GGA-PBEsol run on wurtzite cadmium oxide (P63mc), -2% uniaxial strain along [11-20] finished: strain energy = 0.949 meV atom⁻¹, uniaxial normal stress (compression negative) = -0.934 GPa